Calculated properties

compound  space group  case  theory  remark  result
amorphous Si3N4 film surface with NH2 and NH site densities of 4.3 and 4.3 nm⁻², respectively  -  reaction ethanedithiol → C2H5S2* + H* (by S-H scission, opening one of the surface's Si-N bonds; ethanedithiol = 1,2-ethanedithiol), in-plane cell area 1.16 nm², pressure of the gas 10 Pa  transition-state theory on ωB97M-V//r2SCAN+rVV10  r2SCAN+rVV10 missed its lab check on sticking probabilities; a lower path may exist; its edge-sharing tetrahedra may be unusually reactive; one patch of a glass that a learned potential made; the product can fall back, so it assumes a further step that takes 1 s; the slab has a lower form; with estimated vibrations  log10 of the site-normalised net rate (s⁻¹) at 150 °C, parallel reactions not considered -7.8; log10 of the site-normalised net rate (s⁻¹) at 250 °C, parallel reactions not considered -9.1; log10 of the site-normalised net rate (s⁻¹) at 350 °C, parallel reactions not considered -9.9; log10 of the site-normalised net rate (s⁻¹) at 450 °C, parallel reactions not considered -10.6
gaseous SbMe2  -  name: dimethylantimony  ωB97M-V//ωB97X-D3(BJ)  -  change in cation energy upon geometry optimization from the neutral structure -0.05 eV; energy of the optimised anion relative to the vertically formed anion -0.05 eV
gas-phase dissociative electron attachment e⁻ + AlMe(iPr) → AlMe + iPr⁻  -  -  ωB97M-V//ωB97X-D3(BJ)  not checked against measurements  thermodynamic threshold energy at 0 K 1.58 eV
gas-phase ion-pair formation e⁻ + Si(NEt2)2 → Si(NEt2)⁻ + NEt2⁺ (rearranged) + e⁻  -  -  r2SCAN-D4//ωB97X-D3(BJ)  not checked against measurements; a ground state's spin is unsure  thermodynamic threshold energy at 0 K 8.13 eV
C14 Laves phase Na2K  -  r2SCAN-optimized geometry  r2SCAN  a lower, magnetic state may exist  ballistic conductance per unit area across the (0001) plane 0.314 ×10¹⁵ S/m²; ballistic conductance per unit area across the (10-10) plane 0.314 ×10¹⁵ S/m²; ballistic conductance per unit area across the (11-20) plane 0.315 ×10¹⁵ S/m²; ballistic conductance per unit area across the (10-11) plane 0.330 ×10¹⁵ S/m²
H_i in the interfacial region of Si3N4 on Si(001)  -  on the a-Si3N4 side, 4.3 Å from interface 2, bonds: 1 N at charge +1, 1 Si at charge -1  HSE06  one site in one model; this method missed its lab check  +1/-1 trap level above the silicon valence band edge 1.04 eV; depth of the (+1/-1) transition level below the Si conduction band edge 0.08 eV; defect level (+1/-1) above E_V of a-Si3N4 2.57 eV; E_C − E_t (+1/-1, a-Si3N4) 1.87 eV
zinc-blende-type GaN alloyed with Sb at a cation fraction of 4.17%  -  fully relaxed, single Ga46Sb2N48 SQS  PBEsol  not checked against measurements  energy difference from the wurtzite phase, E − E_wurtzite 15.2 meV per formula unit
sinoite (disilicon dinitride oxide)  -  (N_O–V_O) defect complex, charge -1, atom: Si with 4 N at 1.62 to 1.77 Å, 1.6 Å from the defect  r2SCAN  -  ground-state Bader charge of Si 3.08 e; change in Si Bader charge relative to the perfect crystal -0.05 e
tantalum trialuminide (Al3Ta)  I4/mmm  V_Ta defect, D0_22 structure  PBEsol  the same calculation in r2SCAN missed its lab check on diffusion in compounds; a lower path may exist  migration barrier in the basal plane 4.17 eV; activation energy for diffusion in the basal plane (formation + migration), stoichiometric crystal at 300 °C 5.46 eV
substitutional Co on Mo sites at the (112)[1-10] symmetric tilt grain boundary of C11b-MoSi2  -  area per solute atom of 0.82 nm²  RPBE  not checked against measurements  change in Griffith work of interfacial separation per solute atom (Rice-Wang, negative if embrittling), solute at the energetically preferred site on either fracture surface -1.33 eV
CH2NCH adsorbate on the aluminum-terminated (001) face of θ-CuAl2  -  -  optB88-vdW//rev-vdW-DF2  the same calculation in rev-vdW-DF2 missed its lab check  ΔE_form with CH4, NH3 and H2 gases as the energy reference 1.91 eV
S substituting for Ti at the coincidence interface of C54 TiSi2(001) with Ru(0001)  -  0.79 nm² of interface per impurity atom, 1:3 surface cell coincidence, in-plane misorientation 29.9°, Ru slab strained by 2% and 1.4%, a axis shortest and c axis longest  RPBE  the same calculation in r2SCAN missed its lab check; an idealized interface, with no sites tried inside the Ru; the conductor would break within itself first  ΔW_sep per solute atom (Rice-Wang), solute on the Ru fracture surface, negative for embrittlement -3.99 eV